Simulation summary

Within PBEsol, Hf2CrN3 in Immm is found to have a density of states within about 0.2 eV of the Fermi level of 0.305 states/eV per atom, a spin polarisation near the Fermi level of -24.61 % and a largest spin moment on one atom of 2.146 μB.
Co4PtAl5(110) surface in P4/mmm (5.9 Å film) was studied in r2SCAN, where its density of states within about 0.2 eV of the Fermi level equals 0.470 states/eV per atom, its spin polarisation near the Fermi level equals -11.87 % and its largest spin moment on one atom equals 1.226 μB.
Within HSE06, TaNiGa(100) surface in I4mm (11.4 Å film) is found to have a density of states within about 0.2 eV of the Fermi level of 0.552 states/eV per atom.
Ti4Nb3(001) surface in I4/mmm (11.1 Å film) was studied in r2SCAN, where its density of states within about 0.2 eV of the Fermi level equals 1.633 states/eV per atom.
A free-standing 2D crystal of Nb2CSSe in P3m1 (2 layers) was studied in LDA, where its density of states within about 0.2 eV of the Fermi level equals 0.238 states/eV per atom.
Within HISS, Y3AgZn2 in P4/mmm is found to have a density of states within about 0.2 eV of the Fermi level of 0.567 states/eV per atom.
Within MS-B86bl, NbNiSi in P4/nmm is found to have a density of states within about 0.2 eV of the Fermi level of 0.794 states/eV per atom.
Within r²SCAN+SOC, Pd5Au(010) surface in C2/m (8.3 Å film) (remark: doubtful) is found to have a density of states within about 0.2 eV of the Fermi level of 1.748 states/eV per atom.
Within vdW-DF-cx, BaPtZnIn(11-20) surface in R3m (9.0 Å film) (remark: doubtful) is found to have a density of states within about 0.2 eV of the Fermi level of 0.615 states/eV per atom.
Sc5IrZn4 in P4/mmm was studied in r²SCAN+rVV10, where its density of states within about 0.2 eV of the Fermi level equals 0.678 states/eV per atom.
Within PBEsol, V5Co8(10-11) surface in R-3m (7.8 Å film) (remark: doubtful: the cells may be in different spin or electronic states, so their differences needn't come from the stated change) is found to have a density of states within about 0.2 eV of the Fermi level of 1.350 states/eV per atom and a spin polarisation near the Fermi level of -20.34 %.
Within optB88-vdW, a sheet of PtTa2Se6 in C2/m (1 layer) is found to have a density of states within about 0.2 eV of the Fermi level of 0.163 states/eV per atom.
Within r²SCAN+rVV10, NbWMo2(100) surface in Immm (9.5 Å film) is found to have a density of states within about 0.2 eV of the Fermi level of 0.886 states/eV per atom.
Within r²SCAN+rVV10, ScCo6Ge6(10-11) surface in P6/mmm (11.3 Å film) is found to have a density of states within about 0.2 eV of the Fermi level of 0.612 states/eV per atom.
Within r2SCAN, SrCa3Zn2 in P4/mmm is found to have a density of states within about 0.2 eV of the Fermi level of 0.786 states/eV per atom.
Within r²SCAN+SOC, Nb4O5(001) surface in P42/nmc (4.8 Å film) is found to have a density of states within about 0.2 eV of the Fermi level of 0.518 states/eV per atom.